DFT results

crystal; symmetry; theory; energy of mixing from CsGeCl3 and CsGeBr3 in the R3m structure [meV/atom]
CsGeBrCl2; Cm; PBE; 1.249